Sm3AlS6 [Cmc21] | r2SCAN (remark: 4f moments left out) | magnetic moment per atom: 0.0 μ_B/atom
RbMgAs [P4/nmm] | an optimally tuned hybrid (PBE-based, with a spin-orbit correction) | calculated optimally tuned hybrid-functional separation between the lowest direct gap and the fundamental gap: 0.07 eV
AgCd3Te4 [I-42m] | r²SCAN+rVV10 | D_calc: 5.92 g/cc | energy relative to the most stable decomposition products: 74 meV per atom | atomization energy per atom: 2.48 eV per atom | density of states at the Fermi energy: 0.46 per eV per atom
Mg3Co4GaSnGe3 [P4/nmm] | r2SCAN | G: 53 GPa | E-modulus: 133 GPa
Zn6CF16 [I-43m] | r2SCAN | D_calc: 2.23 g/cc | energy relative to the most stable decomposition products: 161 meV per atom | atomization energy per atom: 3.63 eV per atom
Hf4O7(CO3) [P21] | r2SCAN | average surface energy γ_avg of the Wulff particle: 0.51 J m⁻² | largest {hkl} Wulff area fraction: 72 % | Wulff shape flatness: 4.74
Fe4Co5Ge2 [P-4m2] | r2SCAN | D_calc: 8.25 g/cc | energy relative to the most stable decomposition products: 46 meV per atom | atomization energy per atom: 4.70 eV per atom | density of states at the Fermi energy: 0.20 per eV per atom
B3C2N5 [P3m1] | r²SCAN+rVV10 | D_calc: 3.38 g/cc | energy relative to the most stable decomposition products: 346 meV per atom | atomization energy per atom: 6.34 eV per atom
SmRh4B4 [P4_2/nmc] | r2SCAN (remark: 4f moments left out) | magnetic moment per atom: 0.0 μ_B/atom
LuCoScSbI2 [R3m] | r²SCAN+rVV10 | volume per atom: 28 Å3/atom
NiSc2RuTe2 [I-42d] | r²SCAN+rVV10 | D_calc: 7.17 g/cc | energy relative to the most stable decomposition products: 86 meV per atom | atomization energy per atom: 5.06 eV per atom
K3AgSn3Se8 [P4/nbm], H in an interstitial position | the study of a defect (r²SCAN+rVV10, against HSE06's band edges) | ΔE_form(H_i, q = +1) at the VBM: 0.37 eV
BaSrScGaSnO3 [P4/nmm], (203) surface plane | r2SCAN | surface energy γ: 0.7 J m⁻²
Cd7PdCl12F6 [P312], (0001) surface plane | HSE06, as a correction to r²SCAN+rVV10 | ionization energy I from DFT-HSE06: 8.70 eV | HSE06 electron affinity of the most stable surface: 5.74 eV
epsilon-dititanium nitride [P4_2/mnm] | r2SCAN | G: 123 GPa | E-modulus: 309 GPa
CuAu-I ordered In0.5Ga0.5As | r²SCAN+rVV10 | calculated bandgap: 0.3 eV [experiment: In0.5Ga0.5As (alloy, F-43m): band gap 0.72 eV (polycrystal, 300 K, direct, n = 5e16 to 2.5e18 cm-3, photoconductivity)]